Computed values

r2SCAN on r2SCAN+rVV10 geometries gives a slab model of the orthorhombic Pca21 HfO2 (101) surface (free-standing, 8 cation layers) (polar axis: c, substitution: O → 2 Cl, substitutions per face per cell: 1, cell area: 36 Å², face labels: by as-cut polarization) (remark: not checked against measurements; the film left that phase as it relaxed, and what it became depends on the search) an excess energy normalised to surface area, averaged over both sides, taking the crystal and free HCl and H2O at 0 K as zero of 0.679 J m⁻², an E_rel w.r.t. bulk monoclinic P21/c, HCl(g) and H2O(g) at 0 K of 254.6 meV per cation, a ΔE per O → 2 Cl exchange vs. the bare slab (HCl in, H2O out, negative if favorable) of -3.223 eV and a vacuum level (VL) offset of the +P face with respect to the −P face of -0.01 eV.
r2SCAN+rVV10 predicts that a slab model of the orthorhombic Pca21 ZrO2 (011) surface (free-standing, 3 cation layers) (bulk P ∥ c, clean slab, +/− faces set by P as cut) (remark: not checked against measurements; the film left that phase as it relaxed, and what it became depends on the search) has a surface excess energy per unit area relative to the parent crystal, averaged over both sides of 1.657 J m⁻², a relative energy ΔE referenced to monoclinic P21/c bulk of 1338.9 meV per cation and a vacuum level (VL) offset of the +P face with respect to the −P face of -1.33 eV.
one-shot HSE06 on r2SCAN+rVV10 orbitals and geometries gives a substrate-free Hf0.5Zr0.5O2 film 2 cation layers thick, cut parallel to the (001) plane of the antipolar Pbca crystal (indices in the a, b, c = 10.0, 5.2, 5.1 Å setting, Hf/Zr alternating plane by plane, adsorbate-free) (remark: not checked against measurements; the film left that phase as it relaxed, and what it became depends on the search) a surface excess energy per unit area relative to the parent crystal, averaged over both sides of 1.304 J m⁻² and a relative energy ΔE referenced to monoclinic P21/c bulk of 1123.3 meV per cation.